* gaseous tetraethoxohafnium (Hf(OEt)4), O atom (bonded to C and Hf; one of 4 alike), free molecule: PBEsol ΔSCF on r2SCAN+rVV10 geometries (remark: its lab check passed, but lacked some of these elements) binding energy Eb of the oxygen 1s level with respect to the vacuum level on a scale anchored to one measured peak 536.68 eV, O 1s binding energy shift relative to O bonded to 2 H in gas-phase H2O -3.22 eV
* hydrogen-passivated Si(100)-2×1 surface with a single H on every dimer atom, O atom (in C7H7O; bonded to C, and to Si of the surface) of reacted benzaldehyde (turned into C7H7O (with H from the slab, on Si)), surface coverage 0.85 nm⁻²: PBEsol ΔSCF on r2SCAN+rVV10 geometries (remark: its lab check passed, but had no case like this; other products may be lower) O 1s XPS binding energy referred to the vacuum level of the surface before adsorption and calibrated to a single measured peak 536.37 eV
* hydroxylated monoclinic HfO2(-111), with 2.3 terminal OH and 2.3 bridging OH per nm², surface O atom (bonded to 2 Hf, and to Hf of the adsorbate; 0.6 Å below the adsorbate-free surface's top heavy atom) beside the adsorbed product of the step O-H* + HfBr4 → O-HfBr3* + HBr, coverage 0.76 per nm²: PBEsol ΔSCF on r2SCAN+rVV10 geometries (remark: its lab check passed, but had no case like this; the product may have lower forms) O 1s XPS binding energy referred to the vacuum level of the surface before adsorption and calibrated to a single measured peak 535.20 eV, O 1s relative binding energy (substrate line set to zero) -0.15 eV
* hydroxylated wurtzite ZnO(0001) surface with 5.6 OH per nm² in bridge sites, surface O atom (bonded to H and Zn, and to Ga of the adsorbate; 0.5 Å above the adsorbate-free surface's top heavy atom) beside the adsorbed product of the step O-GaEt2* + H2O → O-GaEt(OH)* + C2H6 (earlier: GaEt3 binds at O-H and loses Et as C2H6), surface coverage 0.92 nm⁻²: r2SCAN ΔSCF on r2SCAN+rVV10 geometries (remark: its lab check passed, but had no case like this; the slab has an unscreened polarization field; the slab's own field lowers the top's lines by roughly 0.2 eV against the substrate's; the product may have lower forms) O 1s XPS binding energy referred to the vacuum level of the surface before adsorption and calibrated to a single measured peak 534.85 eV, O 1s relative binding energy (substrate line set to zero) 1.57 eV, O 1s initial-state shift vs. the substrate line 0.43 eV